Simulation summary

At the RPBE//rev-vdW-DF2 level, the CHC-covered Si-terminated TiSi(210) surface (cell axes b < c < a) (surface cell area 0.97 nm²) (remark: not checked against measurements; the surface itself rearranges; lies above a mixture of thinner and denser layers in rev-vdW-DF2) shows an adlayer formation energy per adsorbate at 5.1/nm², with gaseous CH4 and H2 as reference states of 3.80 eV.

According to DFT (LDA), wurtzite GaN with 33.3% Gd on the cation sublattice ((0001) film, +2% biaxial strain, one Ga32Gd16N48 SQS) (remark: not checked against measurements) has a thickness coupling coefficient kt² of 11.9 %.